We ran HSE06 on a copper-on-boron substitution in cubic BN (total spin moment of 2 μB in the 0 charge state and 1 μB in the -1 charge state, with a metastable structure in the 0 charge state) (remark: the carrier changes its orbital on the way; from an extrapolated curve; such barriers missed their lab check, and real ones can be far lower) and found that its ΔE_b for hole capture, q = -1 (classical, from potential energy curves along the configuration coordinate) is 1.32 eV. When the vacancy-Zr pair (VGa–ZrGa) in β-gallium oxide (at Ga sites with 4 O neighbors (average 1.84 Å) and 4 O neighbors (average 1.84 Å), spin moment 1 μB in the +1 charge state and 2 μB in the 0 charge state, with the +1 charge state in a metastable structure) is calculated with HISS (remark: it has rearranged away from the named sites; one charge is never the lowest (negative U); may be a broken-symmetry spin state; its two charges lie on unlike sites; from an extrapolated curve; such barriers missed their lab check, and real ones can be far lower), the classical barrier for electron capture at charge state +1 (configuration-coordinate diagram) is 1.19 eV and the Marcus-theory energy barrier to electron capture, initial charge +1 is 1.58 eV. When the Si-Ca pair (SiGa–CaGa) in gallium nitride (spin-polarized, total moment 1 μB at charge state +1 and 0 μB at charge state 0) is calculated with r2SCAN (remark: one charge would lose its carrier to a band; such barriers missed their lab check, and real ones can be far lower), the ΔE_b for hole capture, q = 0 (classical, from potential energy curves along the configuration coordinate) is 0.13 eV. We ran HSE06 on Ti-site Au (AuTi) in rutile (titanium dioxide) (spin-polarized, total moment 0 μB at charge state +1 and 1 μB at charge state 0) (remark: one charge is never the lowest (negative U); depends on the cell's size; a lower state was found; from an extrapolated curve; such barriers missed their lab check, and real ones can be far lower) and found that its classical barrier for electron capture at charge state +1 (configuration-coordinate diagram) is 0.09 eV. We ran r2SCAN on N at an interstitial site (N(i)) in ordered Hf0.5Zr0.5O2 (space group No. 7) (spin-polarized, total moment 0 μB at charge state +1 and 1 μB at charge state 0) (remark: one vibration describes it poorly; from an extrapolated curve; such barriers missed their lab check, and real ones can be far lower) and found that its classical barrier for electron capture at charge state +1 (configuration-coordinate diagram) is 0.03 eV. We ran DD-r²SCAN on the vacancy-Si pair (VO–SiHf) in baddeleyite-type hafnium oxide (O site with Hf coordination number 3 and average bond distance 2.08 Å, supercell moment 1 μB for charge -1, 0 μB for charge -2) (remark: such barriers missed their lab check, and real ones can be far lower) and found that its classical barrier for electron capture at charge state -1 (configuration-coordinate diagram) is 0.00 eV and its Marcus-theory energy barrier to electron capture, initial charge -1 is 0.00 eV. We ran HISS on the Cl-As pair (ClC–AsSi) in 4H-silicon carbide (hh configuration (C at an h site, Si at an h site), magnetic moment 1 μB in charge state +1 and 0 μB in charge state 0) (remark: depends on the cell's size; from an extrapolated curve; such barriers missed their lab check, and real ones can be far lower) and found that its ΔE_b for hole capture, q = 0 (classical, from potential energy curves along the configuration coordinate) is 2.39 eV. When Al-site Ni (NiAl) in alpha-alumina (spin-polarized, total moment 1 μB at charge state 0 and 2 μB at charge state -1) is calculated with HISS (remark: from an extrapolated curve; such barriers missed their lab check, and real ones can be far lower), the ΔE_b for hole capture, q = -1 (classical, from potential energy curves along the configuration coordinate) is 0.25 eV. We ran HISS on As on Al's site in wurtzite AlN (space group P63mc) (net spin 1 μB at charge -1 and 0 μB at charge -2) (remark: one charge is never the lowest (negative U); such barriers missed their lab check, and real ones can be far lower) and found that its classical barrier for electron capture at charge state -1 (configuration-coordinate diagram) is 0.07 eV and its Marcus-theory energy barrier to electron capture, initial charge -1 is 0.10 eV. We ran HSE06 on a vacancy of O next to a vacancy of O in α-quartz SiO2 (space group P3221) (net spin 1 μB at charge +1 and 0 μB at charge 0, in a metastable form at charge +1) (remark: one charge is never the lowest (negative U); the carrier changes its orbital on the way; from an extrapolated curve; such barriers missed their lab check, and real ones can be far lower) and found that its classical barrier for electron capture at charge state +1 (configuration-coordinate diagram) is 2.13 eV and its ΔE_b for hole capture, q = 0 (classical, from potential energy curves along the configuration coordinate) is 0.00 eV. We ran HISS on the vacancy-Mg pair (VZn–MgZn) in IGZO (space group No. 10) (ordered cations, spin moment of 1 μB in the -1 charge state and 0 μB in the -2 charge state) (remark: one charge is never the lowest (negative U); the carrier changes its orbital on the way; such barriers missed their lab check, and real ones can be far lower) and found that its classical barrier for electron capture at charge state -1 (configuration-coordinate diagram) is 0.09 eV, its Marcus-theory energy barrier to electron capture, initial charge -1 is 0.12 eV and its Marcus activation energy for hole capture by the defect in charge state -2 is 0.01 eV. We ran DD-r²SCAN on the Ge-C pair (GeSi–CSi) in β-silicon nitride (spin-polarized, total moment 1 μB at charge state -1 and 0 μB at charge state -2) (remark: from an extrapolated curve; such barriers missed their lab check, and real ones can be far lower) and found that its ΔE_b for hole capture, q = -2 (classical, from potential energy curves along the configuration coordinate) is 1.99 eV.